DFT results

rev-vdW-DF2 predicts that the band of the O-H stretch of hydrogen-bonded OH bonded to two Zr (3 modes per cell) at the reacting site before the step O-H* + MoO2Cl2 → O-MoO2Cl* + HCl on hydroxylated (001) face of monoclinic-phase ZrO$_2$ with bridge-bonded OH at an areal density of 7.5 nm⁻² (lateral cell size 1.1 nm²) (remark: such values missed their lab check in r2SCAN+rVV10) has a harmonic band position averaged over modes with intensities as weights of 3395 1/cm.
r2SCAN predicts that the 48 In atoms in indium gallium oxide (amorphous, 2 In per 1 Ga) (undefected host, quenched structure no. 4) (remark: not checked against measurements; a learned potential made the glass) has an initial-state In 1s XPS shift (std. dev. over atoms) of 0.26 eV, a lowest initial-state In 1s core-level shift (CLS) with respect to the mean binding energy of -0.55 eV and a largest positive deviation of the initial-state In 1s core-electron binding energy (CEBE) from its mean over the atoms of 0.57 eV.
HSE06 on r2SCAN geometries gives bulk CdTe (F-43m) in which 3.12% of the cadmium sites are occupied by lithium (impurity density 4.5×10²⁰ cm⁻³) (ordered doping with neutral centers, lattice parameters constrained to undoped r2SCAN+rVV10 values, excluding spin-orbit coupling) (remark: not checked against measurements) a number of delocalised holes introduced per dopant of 1 and a theoretical bandgap of the undoped material of 1.543 eV.
optB88-vdW//rev-vdW-DF2 predicts that the reaction SiHCl$_3$* → SiHCl$_2$* + Cl* on Si-terminated NbSi$_2$(10$\bar{1}$2) precovered with 7.8 CH$_3$ per nm² (simulation cell of 1.53 nm² in the surface plane) (remark: the same calculation in rev-vdW-DF2 missed its lab check on clean surfaces' barriers; the surface itself rearranges; the barrier may be too high, as the path starts above the reactants' lowest state; the layer rearranges into a higher form than its reference, and a lower one may exist; may include a further rebuilding of the surface; the barrier may be too low, as DFT didn't follow the whole path) has a reaction barrier measured from the adsorbed reactant of 2.60 eV and a reverse activation energy relative to the separately adsorbed products of 2.79 eV.
r2SCAN+rVV10 predicts that an O atom (bonded to C and Ti, and to Hf of the surface; one of 3 alike) of intact adsorbed Ti(OMe)4 on hydroxyl-covered monoclinic HfO$_2$($\bar{1}$11) with OH densities of 2.3 nm⁻² (terminal) and 2.3 nm⁻² (bridging) (coverage 0.76 × 10¹⁴ cm⁻²) (remark: a bond of the surface opens) has an O–C bond length of 1.43 Å, an O–Ti bond length of 1.91 Å, an O–Hf bond length to the surface of 2.21 Å and a height relative to the topmost heavy atom of the surface before adsorption of 0.5 Å.
PBEsol ΔSCF on r2SCAN+rVV10 geometries predicts that a surface O atom (bonded to 2 Cu, and to Si of the adsorbate; 0.8 Å above the adsorbate-free surface's top heavy atom) beside reacted trisilylamine (split into H8NSi3 (on Cu and O) and H (on Cu)) on clean (111)-oriented Cu$_2$O surface (coverage 0.81 × 10¹⁴ cm⁻²) (remark: its lab check passed, but had no case like this; another termination may be more stable; the surface is metastable, as it has a lower form; other products may be lower) has an O 1s core-level binding energy (CLBE, from the surface's pre-adsorption vacuum level, aligned to one measured peak) of 536.86 eV and an oxygen 1s core-electron binding energy shift (ΔCEBE) from the same level in the substrate of 0.85 eV.
HSE06 ΔSCF on r2SCAN+rVV10 geometries predicts that a C atom (bonded to 3 H and C; one of 3 alike) of intact adsorbed GaEt3 on amorphous Al2O3 with 7.2 F per nm² (coverage 0.90 per nm²) (remark: its lab check passed, but had no case like this; one small patch, and a learned potential made the glass; the surface is metastable, as it has a lower form; a bond of the surface opens) has a C 1s core-level binding energy (CLBE, from the surface's pre-adsorption vacuum level, aligned to one measured peak) of 290.80 eV.
optB86b-vdW on r2SCAN geometries gives ruthenium diffusion by exchange with a vacancy in TiSi in #62 (on the Ti site, paired with a V_Ti, axes b < c < a) (remark: not checked against measurements) a solute–vacancy binding enthalpy at 0 K (positive when the pair is bound) of 0.47 eV.
r2SCAN ΔSCF predicts that Mg on Sc's site next to a vacancy of O in cubic Sc2O3 in Ia-3 (charge +1, on the Sc site with 6 O at 2.08 to 2.16 Å, atom: O with 3 Sc at 2.06 to 2.14 Å and 1 Mg at 2.11 Å, 2.1 Å from the defect) (remark: such values missed their lab check) has an O 1s core-level shift (CLS) referenced to the ideal bulk crystal of 0.18 eV, an initial-state contribution to the O 1s core-level shift relative to the perfect crystal of 0.15 eV and a final-state contribution to the O 1s core-level shift relative to the perfect crystal of 0.03 eV.
HSE06 predicts that $\mathrm{Be_{C}}$ in 4H-SiC (4H polytype, charge +3, spin 1/2, on the quasi-cubic site of C, about C1 symmetry, nucleus: C with 1 Be at 1.83 Å and 4 Si at 1.89 to 1.95 Å, 4.94 Å from the atom with the most spin) has a smallest-magnitude principal component of the carbon-13 HFC tensor of 28.9 MHz, a ¹³C hyperfine tensor eigenvalue with the second-largest absolute value of 29.2 MHz, a largest-magnitude principal component of the carbon-13 HFC tensor of 48.9 MHz and a core-polarization contribution to the ¹³C isotropic hyperfine coupling constant of -6.34 MHz.
RPBE gives diffusion of the interstitial O in bulk tetragonal WSi2 (remark: the same calculation in r2SCAN missed its lab check) a migration energy of 0.88 eV.
r2SCAN predicts that an O atom (bonded to 2 In and 3 Zn; 3.84 Å from the defect) at an O vacancy holding one H (charge -1; as H on metal; the missing O was bonded to 2 In and 2 Zn; nearest metals Zn at 1.8 Å, In at 2.3 Å, In at 2.4 Å, Zn at 2.7 Å and Zn at 3.6 Å) in indium zinc oxide (amorphous, 1 In per 5 Zn) (remark: such values missed their lab check; a learned potential made the glass; it may ionize in a larger cell; metals trap two of the electrons, and in HSE06 such forms are almost never as stable as charge +1) has a C_Q (e²qQ/h) of ¹⁷O of 1.55 MHz and an asymmetry parameter η of the electric field gradient tensor of 0.76.
B3LYP-D4/C-PCM gives the first intermediate in the aqueous cleavage of the Si-N bond of Si(OH)3-NHSi(OH)3 (a cluster model of silicon nitride) by F⁻ with NH4⁺ (3 further explicit waters, etchant at 1 mol/L, its parts already together, associative path; at this point: adduct) a r(Si–N_leaving) of 1.747 Å, a silicon–fluorine distance in the new bond of 1.779 Å and an angle between the newly bound group and the leaving group at the reaction center of 89 °.
r2SCAN gives a Ga atom (bonded to 4 O; 3.68 Å from the defect) at an O vacancy (charge +2; the missing O was bonded to 2 Ga and 1 Zn; nearest metals Ga at 1.6 Å, Ga at 2.0 Å, Zn at 2.0 Å, Zn at 3.0 Å and Zn at 3.4 Å) in amorphous Ga-Zn oxide (Ga:Zn = 1:1) (remark: such values missed their lab check; a learned potential made the glass; includes a lasting rearrangement of the glass) a ⁷¹Ga QCC (C_Q) of 11.6 MHz and an asymmetry parameter η of the electric field gradient tensor of 0.79.
TASK on r2SCAN geometries gives bulk GaSb (F-43m) in which 1.56% of the antimony sites are occupied by sulfur (impurity density 2.7×10²⁰ cm⁻³) (ordered doping with neutral centers, lattice parameters constrained to undoped r2SCAN+rVV10 values, excluding spin-orbit coupling) (remark: the same calculation in HSE06 missed its lab check; the sampled k-points may miss some valleys) an increase in the absorption threshold energy on adding the same number of electrons to the undoped host in jellium of 0.459 eV, an electron optical effective mass (undoped host, same electron concentration, jellium background) of 0.159 m_e and an unscreened ħω_p (undoped host, same electron count, jellium background) of 1.54 eV.
r2SCAN molecular dynamics predicts that the B primary knock-on atom (PKA) in BN (hexagonal BN structure, atom with 3 N neighbours, 192 atoms at 0 K, lattice from r2SCAN+rVV10, recoil direction [-1 0.31 0.69 0.57] (47° from a bond), passing 0.8 Å from the N atom 4.0 Å along the path, one run with a 42.8 eV recoil) has a kinetic energy of the primary knock-on atom at 2.04 fs of 37.74 eV, a kinetic energy of the primary knock-on atom at 3.29 fs of 33.48 eV, a kinetic energy of the primary knock-on atom at 4.62 fs of 31.29 eV, a kinetic energy of the primary knock-on atom at 6.97 fs of 27.90 eV, a kinetic energy of the primary knock-on atom at 10.51 fs of 22.96 eV and a kinetic energy of the primary knock-on atom at 15.06 fs of 5.00 eV.
RPBE ΔSCF on r2SCAN+rVV10 geometries gives a C atom (bonded to 3 H and N; one of 4 alike) of intact adsorbed Zr(NEtMe)4 on bare Ru(0001) surface (coverage 0.63 × 10¹⁴ cm⁻²) (remark: not checked against measurements) a core-level C 1s binding-energy shift (relative to C bonded to 3 H and N in gaseous Zr(NEtMe)4, a mean over 4 such atoms, after adding the adsorbate-free surface's work function) of -0.51 eV.
LAK ΔSCF on r2SCAN geometries predicts that an N atom (bonded to 1 C at 1.39 Å, 2 Ti at 1.99 to 2.27 Å and 1 Ta at 2.21 Å; bonded to the added C; 1.4 Å outside the electrode's outer plane) at C on O's site (in the electrode's outer plane) in a stack of amorphous Ta2O5 between TiN(001) electrodes with 5.2 more O per nm² (remark: atoms' shifts narrowly missed their lab check; one small model of the interface; includes a wider rearrangement of the stack; atoms move off their sites) has a N 1s core-level shift (CLS) referenced to the same atom in the defect-free cell of 0.96 eV.
r2SCAN + harmonic transition-state theory predicts that $\mathrm{Cl_{i}}$ diffusion in TiC in #225 (at the energy minimum Cl displaces one C atom and sits on its lattice site) (remark: not checked against measurements; the lowest interstitial has a host atom off its site, which may take a high barrier to reach; the small cell strains the saddle, raising its energy; a lower path may have been missed; most of the impurity would be trapped at vacancies, so a measured diffusivity would be lower) has a log10 of the diffusion coefficient in m²/s at 100 °C of -87.1, a log10 of the diffusion coefficient in m²/s at 400 °C of -51.2, a log10 of the diffusion coefficient in m²/s at 800 °C of -34.5, a diffusion activation energy Q (from the slope of the Arrhenius plot at 400 °C) of 5.97 eV and a log10 of the diffusion pre-exponential factor D$_0$ (m²/s) at 400 °C of -6.5.
LDA predicts that (Li, Y)-codoped w-ZnO with Li on 8.33% and Y on 8.33% of cation sites (fully relaxed, single Zn$_{40}$Li$_4$Y$_4$O$_{48}$ SQS) (remark: the same calculation in r2SCAN+rVV10 missed its lab check) has an optical dielectric constant normal to the c-axis of 4.61 and an ε∞ (E ∥ c) of 4.65.
rev-vdW-DF2 gives CH2CCH adsorbed on Al/Cu-terminated η2-CuAl(001) (axes b < c < a) a shortest C-Al distance (adsorbate C, surface Al) of 1.96 Å, a shortest C-Cu distance (adsorbate C, surface Cu) of 2.26 Å, a largest C-H bond length inside the adsorbate of 1.11 Å and a longest C-C bond length in the adsorbate of 1.44 Å.
RPBE ΔSCF on r2SCAN+rVV10 geometries gives a Cl atom (bonded to Al, and to Mo of the surface) of intact adsorbed AlMeCl2 on bare Mo(110) (coverage 0.89 per nm²) (remark: not checked against measurements; at best metastable, as a reacted form is lower) a core-level Cl 2p3/2 binding-energy shift (relative to Cl bonded to Al in gaseous AlMeCl2, after adding the adsorbate-free surface's work function) of -2.42 eV.
LAK with a full core hole on r2SCAN geometries gives an O atom (neighbours Ga at 1.86 Å (which has 4 O), Ga at 1.86 Å (4 O), In at 2.13 Å (5 O)) in amorphous In-Ga oxide (In:Ga = 1:5) (defect-free, quenched sample 3, 1 eV broadening, energy scale calibrated to ZnO's measured peak) (remark: not checked against measurements; a learned potential made the glass) a cross section at the 1st of 2 maxima in the O K-edge NEXAFS spectrum of 1.18 Mb and an O K-edge XANES peak height (absolute cross section, 2nd of 2 peaks) of 0.54 Mb.
LAK on r2SCAN geometries predicts that an O atom (bonded to 1 In, 2 Ga and 1 Zn at 1.92 to 2.29 Å) in amorphous In-Ga-Zn-O (In:Ga:Zn = 2:1:1) (undefected host, quenched structure no. 8) (remark: such values missed their lab check; a learned potential made the glass) has a C_Q (e²qQ/h) of ¹⁷O of 1.50 MHz.
ωB97M-V//ωB97X-D3(BJ) gives the gas-phase abstraction Ni(Me-amd)2 + H → Ni(CH3NC(CH2)NCH3)(Me-amd) + H2 (Me-amd: N,N'-dimethylacetamidinate) (remark: this method missed its lab check on activation energies) a ΔH‡(298 K) relative to separated reactants on the doublet surface of 31.7 kJ/mol.
B3LYP-D4/C-PCM gives the first intermediate in the aqueous cleavage of the Si-O bond of Si(OSiH3)2(O⁻)-OSiH3 (a cluster model of SiO2 in an alkali) by HF with H3O⁺ (3 further explicit waters, etchant at 1 mol/L, its parts already together, associative path; at this point: adduct) a r(Si–O_leaving) of 1.764 Å, a silicon–fluorine distance in the new bond of 1.755 Å and an angle between the newly bound group and the leaving group at the reaction center of 179 °.
RPBE on r2SCAN geometries gives rhenium diffusion by exchange with a vacancy in NbAl$_3$ in #139 (starting from an Re_Al–V_Al pair, whose minimum-energy arrangement puts Re on the Nb sublattice) (remark: not checked against measurements; an upper bound; activation energies built on it missed their lab check) a migration barrier within the (001) plane of 1.44 eV, an upper bound on the 3D migration barrier of 1.81 eV and a highest transition-state energy among the impurity hops, referenced to the ground-state impurity–vacancy complex of 1.35 eV.
LC-ωPBE-D3(BJ)/SMD//B3LYP-D4 predicts that Ge(OH)$_3$–OGe(OH)$_3$ + H$_3$O⁺(aq) (Ge–O acid hydrolysis, GeO$_2$ cluster model) (cluster-continuum, 1 added explicit waters, etchant at 1 M, addition–elimination via an adduct) (remark: this method missed its lab check; with so few waters the barrier may be far off) has a Gibbs free energy barrier at 25 °C (largest rise from the reactants or any preceding minimum) of 55.0 kJ/mol and a log10 of the reaction rate per bond in 1/s from the Eyring equation at 25 °C with 1 M etchant of 3.2.
r2SCAN-D4/SMD//B3LYP-D4 gives the aqueous cleavage of the Si-C bond of SiF3-CH2SiH3 (a cluster model of SiC or SiCO) by water (helped by ethylenediamine) (microsolvated by 3 extra waters, 1 mol/L etchant, associative route) (remark: this method missed its lab check) a ΔG$_{RC}$ relative to isolated reactants (T = 25 °C) of 26.5 kJ/mol, an activation free energy ΔG‡ from the isolated reactants to TS1 at 25 °C (H transfer with formation of the Si-O bond) of 31.1 kJ/mol, a Gibbs energy change from the separated reactants to the first intermediate (adduct) at 25 °C of -30.8 kJ/mol, a free energy of the second transition state (Si–O bond formation and hydrogen transfer) with respect to the isolated reactants at 25 °C of 7.7 kJ/mol, a ΔG(IM2) relative to isolated reactants (adduct, T = 25 °C) of -2.4 kJ/mol and a free energy of transition state 3 relative to the isolated reactants, Si-C rupture and H transfer, 25 °C of 94.0 kJ/mol.
HSE06 predicts that a Si vacancy near the interface of Si2N2O on Si(001) (0.9 Å into the Si from interface 2, at a site bonded to 1 N + 1 O + 2 Si, Fermi level at the VBM of Si, against Si) (remark: one site in one model; its rebonding leaves an atom further out short of a bond; not checked against measurements) has an E$_{form}$(q = +2) of 2.67 eV.
r2SCAN on HSE06 geometries predicts that Si on Ga's site next to a vacancy of As in zinc-blende GaAs in F-43m (charge +1, spin 1/2, about Cs symmetry, nucleus: Ga with 4 As at 2.44 to 2.49 Å, 4.04 Å from the atom with the most spin, mean of 2 alike) (remark: this charge is never the stable one) has a site spin magnetisation (Voronoi-cell integration) of 0.027 electrons.
B3LYP-D4/C-PCM gives Ge–Si bond cleavage in GeH(SiH$_3$)(OH)-SiH$_3$ (a cluster model of SiGe) by aqueous F⁻ in the presence of NH$_4$⁺ (1 M pre-complexed etchant, +3 explicit H2O, direct reaction, no adduct formed) (remark: this method missed its lab check; rough, as its top isn't a saddle; ωB97M-V's barriers for Ge and SiGe are far above those from measured etch rates) a ΔG at 25 °C from the lower to the upper of the two points defining the ωB97M-V barrier of 151.1 kJ/mol.